Calculated properties

DFT-r2SCAN predicts that neutral N at an interstitial site in Y3TiGa12 [No. 123] (32-atom cell, μ_i = μ_i(pure element)) has a formation energy E_f of 0.5 eV.
DFT (LDA) predicts that a neutral As vacancy (site 2 of 5) in Ga6As5Sb [Pm] (48-atom cell, from the pure elements) (remark: doubtful: it includes the strain energy of another functional's geometry) has a formation energy E_f of 3.3 eV.
rVV10 predicts that a neutral Se vacancy (site 2 of 6) in Sn5S4Se6 [P3m1] (45-atom cell, from the pure elements) (remark: doubtful: it relaxed to a cell whose proportions differ from the given one's by over 8%) has a formation energy E_f of 0.9 eV.
AM05 predicts that a neutral Pt monovacancy in BaPt2Au3 [No. 191] (36-atom cell, μ_i = μ_i(pure element)) (remark: doubtful: it includes the strain energy of another functional's geometry) has a formation energy E_f of 0.7 eV.